Sr7YO8 (Fm-3m), spin-orbit: if heavy / DFT-r2SCAN / r2SCAN resistivity of a square wire of width 8 nm at 300 K, including any spin-orbit correction 72.3 μΩ-cm
LiTi4N4 (I4/m), spin-orbit: if heavy / DFT-r2SCAN / r2SCAN resistivity of a square wire of width 8 nm at 300 K, including any spin-orbit correction 18.4 μΩ-cm
Ni3CuP8 (C2/m), spin-orbit: if heavy / DFT-r2SCAN / r2SCAN resistivity of a square wire of width 8 nm at 300 K, including any spin-orbit correction 39.3 μΩ-cm
NaCa2C6S2 (R3m), spin-orbit: if heavy / DFT-r2SCAN / r2SCAN resistivity of a square wire of width 8 nm at 300 K, including any spin-orbit correction 18.4 μΩ-cm
Zr3BeB5 (Amm2) / DFT-r2SCAN / r2SCAN resistivity of a square wire of width 8 nm at 300 K, including any spin-orbit correction 22.5 μΩ-cm / τ_Drude(300 K) 23.2 fs / ρ_ph(77 K) from Ziman's formula (r2SCAN, with any SOC correction) 0.51 μΩ-cm / intraband plasma energy at the r2SCAN level 4.72 eV / d ln ρ_e-ph/dT at T = 300 K (r2SCAN, SOC-corrected where applicable) 0.503 % per K / ρ_max/ρ_min over directions (r2SCAN, SOC-corrected where applicable) 1.38
LiSc7B8O4 (P-3m1), spin-orbit: if heavy / DFT-r2SCAN / r2SCAN resistivity of a square wire of width 8 nm at 300 K, including any spin-orbit correction 48.4 μΩ-cm
Ca4YScN4 (P3m1) / DFT-r2SCAN / r2SCAN resistivity of a square wire of width 8 nm at 300 K, including any spin-orbit correction 24.4 μΩ-cm / τ_Drude (300 K, r2SCAN, SOC-corrected where applicable) 95.0 fs / ρ_ph(77 K) from Ziman's formula (r2SCAN, with any SOC correction) 0.69 μΩ-cm / plasma frequency (r2SCAN, with any SOC correction) 2.44 eV / d ln ρ_e-ph/dT at T = 300 K (r2SCAN, SOC-corrected where applicable) 0.424 % per K / ρ_max/ρ_min over directions (r2SCAN, SOC-corrected where applicable) 208.79
Ti5VGe12 (F222), spin-orbit: if heavy / DFT-r2SCAN / r2SCAN resistivity of a square wire of width 8 nm at 300 K, including any spin-orbit correction 35.9 μΩ-cm
In3Se4 (R-3m), spin-orbit: if heavy / DFT-r2SCAN / r2SCAN resistivity of a square wire of width 8 nm at 300 K, including any spin-orbit correction 93.3 μΩ-cm
Ni3CdZn2Al12 (P4/mmm), spin-orbit: if heavy / DFT-r2SCAN / r2SCAN resistivity of a square wire of width 8 nm at 300 K, including any spin-orbit correction 16.6 μΩ-cm
Mg2RhPdIn2 (P-4m2), spin-orbit: if heavy / DFT-r2SCAN / r2SCAN resistivity of a square wire of width 8 nm at 300 K, including any spin-orbit correction 16.0 μΩ-cm
YMg5Rh (Cmcm), spin-orbit: if heavy / DFT-r2SCAN / r2SCAN resistivity of a square wire of width 8 nm at 300 K, including any spin-orbit correction 20.4 μΩ-cm
ScCoB4 (Cmmm), spin-orbit: if heavy / DFT-r2SCAN / r2SCAN resistivity of a square wire of width 8 nm at 300 K, including any spin-orbit correction 30.1 μΩ-cm
NaSc2Se3 (P-3m1), spin-orbit: if heavy / DFT-r2SCAN / r2SCAN resistivity of a square wire of width 8 nm at 300 K, including any spin-orbit correction 61.2 μΩ-cm
Cs2Cl (I4/mmm), spin-orbit: if heavy / DFT-r2SCAN / r2SCAN resistivity of a square wire of width 8 nm at 300 K, including any spin-orbit correction 41.8 μΩ-cm
YCu2Zn (P6_3/mmc), spin-orbit: if heavy / DFT-r2SCAN / r2SCAN resistivity of a square wire of width 8 nm at 300 K, including any spin-orbit correction 27.7 μΩ-cm
Mg4RhPd (F-43m) / DFT-r2SCAN / r2SCAN resistivity of a square wire of width 8 nm at 300 K, including any spin-orbit correction 37.3 μΩ-cm / τ_Drude(300 K) 30.2 fs / ρ_ph(77 K) from Ziman's formula (r2SCAN, with any SOC correction) 2.43 μΩ-cm / intraband plasma energy at the r2SCAN level 3.20 eV / d ln ρ_e-ph/dT at T = 300 K (r2SCAN, SOC-corrected where applicable) 0.368 % per K / ρ_max/ρ_min over directions (r2SCAN, SOC-corrected where applicable) 1.00
Mg3Ti4N7 (C2/m), spin-orbit: if heavy / DFT-r2SCAN / r2SCAN resistivity of a square wire of width 8 nm at 300 K, including any spin-orbit correction 60.5 μΩ-cm
Y4Rh3 (R-3m), spin-orbit: if heavy / DFT-r2SCAN / r2SCAN resistivity of a square wire of width 8 nm at 300 K, including any spin-orbit correction 47.6 μΩ-cm
C11b niobium disilicide (I4/mmm), spin-orbit: if heavy / DFT-r2SCAN / r2SCAN resistivity of a square wire of width 8 nm at 300 K, including any spin-orbit correction 28.1 μΩ-cm
Ca2Cu9Zn8 (R-3m), spin-orbit: if heavy / DFT-r2SCAN / r2SCAN resistivity of a square wire of width 8 nm at 300 K, including any spin-orbit correction 30.9 μΩ-cm
Sc2ZrN2 (Immm) / DFT-r2SCAN / r2SCAN resistivity of a square wire of width 8 nm at 300 K, including any spin-orbit correction 28.5 μΩ-cm / τ_Drude(300 K) 10.6 fs / ρ_ph(77 K) from Ziman's formula (r2SCAN, with any SOC correction) 2.05 μΩ-cm / intraband plasma energy at the r2SCAN level 4.09 eV / d ln ρ_e-ph/dT at T = 300 K (r2SCAN, SOC-corrected where applicable) 0.447 % per K / ρ_max/ρ_min over directions (r2SCAN, SOC-corrected where applicable) 3.77
LaZnAl3 (I4mm), spin-orbit: if heavy / DFT-r2SCAN / r2SCAN resistivity of a square wire of width 8 nm at 300 K, including any spin-orbit correction 53.2 μΩ-cm
LiPd2Be15 (P3m1) / DFT-r2SCAN / r2SCAN resistivity of a square wire of width 8 nm at 300 K, including any spin-orbit correction 30.2 μΩ-cm / τ_Drude (300 K, r2SCAN, SOC-corrected where applicable) 23.0 fs / ρ_ph(77 K) from Ziman's formula (r2SCAN, with any SOC correction) 0.65 μΩ-cm / plasma frequency (r2SCAN, with any SOC correction) 3.74 eV / temperature coefficient of the phonon-limited resistivity at 300 K 0.513 % per K / ρ_max/ρ_min over directions (r2SCAN, SOC-corrected where applicable) 2.40